C6N6O3 (P2_1), at 2 GPa | GLLB-SC (remark: doubtful) | reciprocal of the direction-averaged inverse hole effective mass: 4.132 m_0
molybdenum diphosphide (MoP2) (Cmc2_1), at 9 GPa | r2SCAN+rVV10 | volume: 14.0 Å3/atom
CmO2 (Fm-3m) | PBEsol (remark: doubtful) | near-Fermi-level density of states (DOS, window half-width ≈ 0.2 eV): 0.695 states/eV per atom | average vF: 1.914 10⁵ m/s | spin polarization near EF: 100 %
PdAu6Ga (I4/mmm) | vdW-DF-C09 | E_f: -0.12 eV per atom
NbAg4 (R-3m) | r2SCAN+rVV10 | near-Fermi-level density of states (DOS, window half-width ≈ 0.2 eV): 0.493 states/eV per atom
Li2AlGaSe4 (I-4) | PBEsol (remark: without LO-TO splitting) | top zone-centre optical mode: 357 cm⁻¹
MoN (P63/mmc), -1.5% biaxial strain in the (11-20) plane, other dimensions held | r2SCAN+SOC | calculated Eg: 0.00 eV [expt.: unstrained MoN (phase not stated): band gap = 0 eV (a metal, no gap)]
Ru3CuZn4 (Cmcm) | PET-OMat-S (machine-learned potential) | E_f: 0.06 eV per atom
ScMn2 (Fd-3m), on the lattice of ScOs2 | LDA | near-Fermi-level density of states (DOS, window half-width ≈ 0.2 eV): 1.594 states/eV per atom | spin polarization near EF: 28.93 % | highest spin magnetic moment among all atomic sites: 0.278 Bohr magnetons
Mg5NiIn (P4/mmm), +0.75% biaxial strain in the (001) plane | r2SCAN | near-Fermi-level density of states (DOS, window half-width ≈ 0.2 eV): 0.378 states/eV per atom | direction-averaged in-plane stress σip (positive for tension): 0.524 GPa
Fe9Al8In4 (P1), +1.5% biaxial strain in the (100) plane | r2SCAN | volume: 15.1 Å3/atom
UVC2 (Pnma), +2.25% uniaxial strain along [001] | rMS-RPBEl | near-Fermi-level density of states (DOS, window half-width ≈ 0.4 eV): 0.950 states/eV per atom
Ir2Co4PtGeSi4 (I4mm) | MACE-MPA-0 (machine-learned potential) | softest optical mode frequency at q = 0 (negative if unstable): 47.31 cm⁻¹
RuO4 (C2/c), at 1.5 GPa | LAK | onset of the high-absorption region (α ≥ 10/μm): 2.999 eV | spectral reflectance at 589 nm: 20.99 % | optical constant n at 589 nm: 2.691 | imaginary refractive index (589 nm): 0.000 | optical constant n at 193 nm: 1.905 | imaginary refractive index (193 nm): 1.499
Rb2GeBr2I2 (I4/mmm) | HSE06 | volume: 40.5 Å3/atom
Ba2Mg2Sb3 (C2/m), +1% uniaxial strain along [001], other dimensions held | r2SCAN | calculated direct band gap: 0.550 eV